monoclinic Y$_6$PSb$_5$ [C2/m] | r²SCAN | theoretical energy band gap: 0.0 eV
trigonal Cr$_3$Ti$_3$CN$_5$ [P3m1], Va$_{N}^{×}$ defect (site 4 of 5), 48-atom cell | HSE (remark: not the ground state) | near-Fermi-level density of states (DOS, window half-width ≈ 0.4 eV): 0.164 states/eV per atom | spin polarization ratio near the Fermi energy: -15.89 % | cell spin magnetic moment: 33.83 μ_B | largest local magnetic moment (spin contribution): 2.658 μ_B
Sc3Cu2Ga9 [C2/m] | r²SCAN | lattice parameter along the a axis: 10.54 Å | unit-cell edge length b: 11.73 Å | c-axis length: 4.013 Å
InP, (100) film, about 14 Å thick, with N for the outermost P | HISS | theoretical direct band gap: 1.077 eV
tetragonal In$_2$ScY$_2$(100) surface [P4/mbm], 3.9 Å film | BEEF-vdW (remark: doubtful: it includes the strain energy of another functional's geometry) | surface energy σ: 1.3 J/m^2
cubic Al$_2$Ti$_6$O [Fm$\bar{3}$m], Va$_{Ti}^{×}$ defect, 36-atom cell | LDA | theoretical HOMO-LUMO energy gap ΔE$_{HL}$: 0.000 eV
tetragonal MgC$_2$ [P4$_2$/mnm], Br$_{Mg}$ defect, 1 in 16 | GAM | theoretical HOMO-LUMO energy gap ΔE$_{HL}$: 0.314 eV
monoclinic RuLa$_2$CaO$_6$ [P2$_1$/c], Ag$_{Ca}$ defect, 1 in 4 | EV93 | cell spin magnetic moment: 9.001 μ_B | largest local magnetic moment (spin contribution): 1.710 μ_B